Simulation summary

Task: estimate the DD-PBE0 on HSE06 geometries result for the Fe_{i}-B_{Si} complex in Si-I (charge +1, spin 2, about Cs symmetry, nucleus: Si with 1 B at 2.10 Å and 3 Si at 2.39 Å, 4.27 Å from the atom with the most spin).
Answer: net spin on the atom (in its Voronoi cell) 0.027 electrons